Calculated properties

Within DFT (r2SCAN), Fe substituting for P (FeP) in MoP (molybdenum phosphide) in No. 187 (remark: not checked against measurements) is found to have a dissolution energy of Fe with elemental bulk Fe and P as reference states of 3.16 eV.
Sn diffusion in bulk hcp Ru was studied in DFT (r2SCAN) (remark: this method missed its lab check), where its substitutional Sn energy relative to the most stable Sn site there equals 0.00 eV and its energy of the Sn_Ru–v_Ru pair above the most favourable Sn configuration there equals 2.25 eV.
Within RPBE + harmonic transition-state theory on rescaled r2SCAN geometries and vibrations, an extra Ar atom in amorphous Ru50Ta50 (mean over cells, no tunneling) (remark: not checked against measurements; a site's energy may be too low, if the glass itself settled; a most stable site has a host atom moved to another place, and a lower one may have been missed; the chain of hops may not join up in DFT; for H in metallic glasses such barriers are mostly above the measured ones; a learned potential made the glass; may be off by several orders of magnitude) is found to have a decimal logarithm of diffusivity D in m²·s⁻¹ at T = 25 °C of -50.2, a decimal logarithm of diffusivity D in m²·s⁻¹ at T = 100 °C of -41.5 and a decimal logarithm of diffusivity D in m²·s⁻¹ at T = 400 °C of -26.0.
Within r2SCAN-D4//ωB97X-D3(BJ), the gas-phase dissociative ionization e⁻ + PdMe2(PMe3) → PdMe2⁺ + PMe3 + 2 e⁻ (remark: not checked against measurements) is found to have a thermochemical threshold at 0 K of 9.53 eV.
An O atom (bonded to 2 Si at 1.59 to 1.60 Å with an angle of 168°; 4.0 Å from the defect's centre; 2.9 Å into the amorphous SiO2 from the interface) at a Si dangling bond (backed by three Si, a model of the Pb1 centre) with added F (charge 0; at the interface) in a stack of nitrided SiO2 on Si(001) was studied in r2SCAN ΔSCF on HSE06 geometries (remark: atoms' shifts narrowly missed their lab check; one small model of the interface), where its core-level shift (CLS) of O 1s from its mean binding energy inside the pristine (defect-free) amorphous SiO2 equals 0.17 eV.
Within HSE06 on r2SCAN geometries, an In atom (bonded to 6 O; 2.71 Å from the defect) at interstitial H (charge +1; as a hydroxyl; nearest metals Zn at 2.6 Å, In at 2.6 Å, In at 2.7 Å, In at 2.7 Å and In at 2.8 Å) in amorphous phase of In-Ga-Zn-O with 5:1:3 cation stoichiometry (remark: such values missed their lab check, which had only other elements; a learned potential made the glass) is found to have a C_Q(¹¹⁵In) of -126 MHz.
Within harmonic transition-state theory on RPBE//rev-vdW-DF2, Hf(NH3)Br2* → Hf(HBr)(NH2)Br* on Hf/N-terminated HfN(100) (remark: only an estimate, as no saddle converged) is found to have a 200 °C forward rate constant, log10(k/s⁻¹) of -2.7, a 300 °C forward rate constant, log10(k/s⁻¹) of 0.0, a 400 °C forward rate constant, log10(k/s⁻¹) of 1.9 and a 300 °C reverse rate constant, log10(k/s⁻¹) of 12.0.
Within r2SCAN on r2SCAN+rVV10 geometries, an N atom (bonded to H, C and N; donating an H bond to O) of intact adsorbed 1,2,4-triazole on hydroxylated monoclinic ZrO2(-111), with 4.5 bridging OH per nm² (coverage 0.75 per nm²) is found to have an atoms-in-molecules (AIM) charge on N in the ground state of -0.91 e, a N Bader charge (core-hole state, incl. hole charge) of -0.96 e and a Bader electron gain ΔN of the adsorbate in response to core ionization (overestimates the transferred charge) of 0.14.
Within RPBE molecular dynamics, one impact of a neutral 5 eV Cl atom on rearranged form of bare β-Si3N4(0001) (incident along the normal, on a line that passes 1.78 Å from N 0.8 Å below the top and 0.46 Å from Si 1.9 Å below the top, slab at 0 K) (remark: not checked against measurements; one trajectory, not a mean) is found to have a z_top − z_Cl for the Cl that stays, relaxed, with z_top the host's highest atom of -1.2 Å and a number of slab bonds broken and not re-formed between the remaining atoms after relaxation of 0.00.
Within ωB97M-V//r2SCAN+rVV10, the reaction O-H* + O-SiMe2Cl* → (O)2SiMe2* + HCl (later ligand exchange; following O-H* + SiMe2Cl2 → O-SiMe2Cl* + HCl; the grafted Si is bonded to one O of the surface) on amorphous SiO2 with 4.1 OH per nm² (1.45 nm² cell) (remark: not checked against measurements; one patch of a glass that a learned potential made) is found to have a ΔE to the non-interacting products (reaction energy) of 0.52 eV, a pre-desorption reaction energy (to adsorbed products) of 0.25 eV and a ΔE_des of the gaseous product of 0.27 eV.
An O atom (bonded to 2 Ga and 1 Zn; 2.40 Å from the defect) at an O vacancy holding one H (charge -1; as H on metal; the missing O was bonded to 1 In, 1 Ga and 1 Zn; nearest metals Ga at 1.7 Å, Zn at 1.7 Å, In at 2.4 Å, Ga at 2.6 Å and In at 2.9 Å) in InGaZnO4 in the amorphous state was studied in HSE06 on r2SCAN geometries (remark: such values missed their lab check; a learned potential made the glass; it may ionize in a larger cell; metals trap two of the electrons, and in HSE06 such forms are almost never as stable as charge +1), where its C_Q(¹⁷O) equals 5.46 MHz.
Within DFT (r2SCAN), N at the coincidence interface of Cu(111) with Ta-terminated rock-salt TaN(111) (one solute atom per 0.72 nm², matched at 13:9 surface cells, rotated by 13.9°, TaN strained by -2.3% and -2.3%) (remark: not checked against measurements; an idealized interface, with no sites tried inside the TaN; the partner has distorted) is found to have a segregation energy at the most stable site, relative to an interstitial site in bulk Cu (negative = favorable segregation) of -2.78 eV.
GaMe3 adsorbed on bare amorphous Al2O3 (coverage 0.90 per nm², intact) was studied in HSE06-D3//r2SCAN+rVV10 (remark: not checked against measurements; partly dissociated, with a bond stretched by over 18%; one small patch, and a learned potential made the glass; at best metastable, as a reacted form is lower in r2SCAN+rVV10), where its E_slab+ads − E_slab − E_ads,free equals -1.97 eV.
A surface Si atom (bonded to 2 Si, and to O and Cl of the adsorbate; 0.6 Å above the adsorbate-free surface's top heavy atom) beside reacted SOCl2 (split into ClOS (on Si) and Cl (on Si)) on Si(111) surface with each outermost Si atom capped by one H atom (at a coverage of 0.87/nm²) was studied in r2SCAN ΔSCF on r2SCAN+rVV10 geometries (remark: its lab check passed, but had no case like this; other products may be lower), where its Si 2p3/2 BE (vs. E_vac of the adsorbate-free surface, one-point calibration to experiment) equals 105.90 eV, its Si 2p3/2 chemical shift referenced to the substrate's own Si 2p3/2 line equals 1.91 eV, its Si 2p3/2 CLS in the initial-state approximation, relative to the substrate peak equals 1.47 eV and its core-hole screening contribution to the Si 2p3/2 BE shift relative to the substrate signal equals 0.44 eV.
Within B3LYP-D4/C-PCM, the sixth intermediate in the aqueous oxidation of the Ge-Si bond of Ge(OH)3-SiH3 (a cluster model of SiGe) by peracetic acid with HF (3 further explicit waters, etchant at 1 mol/L, its parts already together, multistep oxidation; at this point: with the bond broken and nothing in its place) is found to have a Ge-Si bond distance (bond to the leaving group) of 6.320 Å.
Within one-shot HSE06 on r2SCAN+rVV10 orbitals and geometries, an m-HfO2 (-111) slab in vacuum (P21/c, 6 cation layers) (each face with 2 H2O taken up, 2 Gd-for-Hf substitution plus 1 O vacancy per 44 Å² cell, dopants at the surface) (remark: not checked against measurements; sensitive to the arrangement of H; the k-mesh can miss a band edge; 4f levels left out) is found to have an ionization potential (IP) at the face nearest the dopants of 5.81 eV, an IE (face away from the dopants) of 7.29 eV, an electron affinity Eea of the film face nearer the dopant atoms of 0.76 eV, a depth of the conduction band minimum below the vacuum level of the far face of 2.24 eV and a calculated energy gap (counting any surface states) of 5.05 eV.
An O atom (in C6O6W; bonded to C; 4.7 Å above the adsorbate-free surface's top heavy atom) of reacted W(CO)6 (turned into C6H2NO6W (with NH2 from the slab, on Hf)) on aminated (001) surface of monoclinic HfO2 with 3.8 bridging NH2 and 3.8 bridging OH groups per nm² (at a coverage of 0.95/nm²) was studied in r2SCAN+rVV10 (remark: the surface is metastable, as it has a lower form; other products may be lower), where its O–C bond length equals 1.15 Å.
R-type (parallel) bilayer GaS sliding from the AbbA BccB state to the AbbA CaaC state (4 GPa out-of-plane compression, bottom-to-top site notation, anions capitalized) was studied in r2SCAN+rVV10 (remark: this method missed its lab check), where its shear domain-wall width w from the Frenkel-Kontorova (FK) model equals 2.56 nm.
An O atom (bonded to 1 Ga and 3 Zn at 1.87 to 2.11 Å) in a-GaZnO (Ga:Zn = 1:2) (quenched sample no. 6, free of defects) was studied in HSE06 on r2SCAN geometries (remark: such values missed their lab check; a learned potential made the glass), where its C_Q(¹⁷O) equals 2.91 MHz.
Within TASK on r2SCAN geometries, the P-4m2 phase of Si3Ge with thallium substituted for 2.08% of its silicon atoms (7.5×10²⁰ dopants per cm³) (ordered alloy, neutral dopants (periodic supercell), site neighbored by 2 Si and 2 Ge, pristine r2SCAN lattice, site symmetry mm2, spin-orbit coupling excluded) (remark: not checked against measurements; another form is close in energy, and other methods may prefer it) is found to have a free-hole-to-acceptor ratio p/NA of 1.
hexagonal 2H-WS2 (P63/mmc) with S sites 2.08% occupied by Ge (7.7×10²⁰ dopants/cm³) (bulk layered host, neutral dopants in periodic supercell geometry, lattice held at undoped r2SCAN+rVV10 values, site sym. 3m, w/o SOC) was studied in r2SCAN on r2SCAN+rVV10 geometries (remark: not checked against measurements; another form is close in energy, and other methods may prefer it; its carriers are neither clearly free nor bound), where its calculated doping-induced band gap change between the host-like band edges equals -0.053 eV.
Within a collision-limit estimate on CCSD(T)//PBE0-D3(BJ), the gas-phase reaction ZrCpCl3 → ZrCl3 + Cp (remark: not checked against measurements) is found to have a log₁₀ of the upper-bound high-pressure-limit rate coefficient in s⁻¹ at 200 °C of -26.8, a log₁₀ of the upper-bound high-pressure-limit rate coefficient in s⁻¹ at 300 °C of -18.7 and a log₁₀ of the upper-bound high-pressure-limit rate coefficient in s⁻¹ at 400 °C of -13.1.
the reaction Rh(MeCp)(chd)* + H* → Rh(chd)* + MeCpH* on Rh(100) (MeCpH: 1-methylcyclopentadiene, chd: 1,3-cyclohexadiene) was studied in rev-vdW-DF2 (remark: this method missed its lab check; an adsorbed state has a lower form, perhaps behind a barrier; the path may rise further; only an estimate, as no saddle converged), where its ΔE‡ from the separately adsorbed reactants equals 0.21 eV.
Within DFT (PBEsol), randomly located boron interstitial defects (B_i) in RuAl (ruthenium aluminide) in No. 221 (11.8 defects per 100 lattice sites) is found to have an RMS atomic displacement from lattice sites of 0.27 Å, a greatest principal strain in any simulation cell with respect to the perfect crystal of equal volume, uncertain by ≤2 points of 1.4 %, an average CN (interstitial–Al) of 2 and an average CN (interstitial–Ru) of 4.
Within LAK ΔSCF on r2SCAN geometries, an O atom (neighbours Ga at 1.82 Å (which has 4 O), Zn at 1.91 Å (4 O), Zn at 2.04 Å (4 O)) in a-GaZnO (Ga:Zn = 1:1) (quenched sample no. 7, free of defects) (remark: not checked against measurements; a learned potential made the glass) is found to have an EB(O 1s) − ⟨EB(O 1s, defect-free film)⟩ of -0.46 eV.
Fe hopping between interstitial positions in rhombohedral perovskite lanthanum aluminate (path: the lowest for long-range travel along one line, charge +3) was studied in hybrid DFT (HSE06) (remark: not checked against measurements), where its activation barrier for hopping equals 2.16 eV.
Within hybrid DFT (HSE06), vanadium (V, which isn't a vacancy) on In's site in bixbyite In2O3 in Ia-3 (charge 0, spin 1, on the In site with 6 O at a mean 2.19 Å, about C2 symmetry, nucleus: In with 6 O at 2.16 to 2.21 Å, 3.34 Å from the atom with the most spin, mean of 2 alike) (remark: the isotropic part lacks core polarization) is found to have a smallest-magnitude principal component of the indium-115 hyperfine interaction of 51.8 MHz, an A(¹¹⁵In) principal value (second largest in magnitude) of 51.9 MHz and a ¹¹⁵In hyperfine A-tensor eigenvalue with the largest absolute value of 54.5 MHz.
The Li-Mn pair (LiGa–MnGa) in GaN (gallium nitride) (charge +1, spin 1/2, about Cs symmetry, nucleus: Ga with 4 N at 1.93 to 1.95 Å, 5.19 Å from the atom with the most spin) was studied in DD-PBE0 on HSE06 geometries (remark: the ground state is unsure; may not be the lowest state of this charge; may be spin-contaminated; the isotropic part lacks core polarization), where its A_iso(⁶⁹Ga) equals 93.4 MHz and its ⁶⁹Ga anisotropic hyperfine parameter b (A∥ = a + 2b) equals -1.35 MHz.
Within LC-ωPBE-D3(BJ)/SMD//B3LYP-D4, the aqueous cleavage of the Si-O bond of Si(CH3)2-O in the ring Si(CH3)2O(SiH2O)3 (a cluster model of a low-k organosilicate) by water (helped by H3PO4) (3 further explicit waters, etchant at 1 mol/L, direct path with no adduct) (remark: this method missed its lab check) is found to have a Gibbs energy of activation at 25 °C taken as the largest increase from the reactants or any preceding minimum of 98.7 kJ/mol and a lg(k/s⁻¹) per bond from Eyring theory at 25 °C and c(etchant) = 1 mol/L of -4.5.
The etch step *NiBr + *Br → NiBr2(g) (the Ni is an adatom, and takes Br from the terrace) on Ni(111) with 4.8 Br per nm² on its terrace (0.83 nm² cell) was studied in r2SCAN+rVV10 (remark: not checked against measurements; another form of the site takes a further ligand with no barrier), where its forward activation energy equals 0.10 eV and its reverse barrier height referenced to the adsorbed products equals 0.52 eV.
a Ge dangling bond (backed by three Ge) near the interface of SiO2 on Ge(001) (0.7 Å into the Ge from interface 1, total charge 0, reaction: Ge• + NH3 → Ge-NH2 + H) was studied in RPBE (remark: one path at one site in one model; the released atom ends up bonded, not free; the bonds that change differ from those named; not checked against measurements), where its energy of the transition state with respect to the neutral dangling bond plus free NH3 equals 2.44 eV.
The ligand transfer F* + TiCl4 → Cl* + TiFCl3, which hands Cl to a top Ga atom (originally bonded to 3 F and 2 O; already with 1 Cl in place of as many F) on fluorinated β-Ga2O3(010), with 11.6 F per nm² (1.37 nm² cell) was studied in HSE06-D3(BJ)//r2SCAN+rVV10 (remark: not checked against measurements; the ligand ends on another atom; the surface is metastable, as it has a lower form), where its ΔE (most strongly bound state found → separated products) equals 1.38 eV.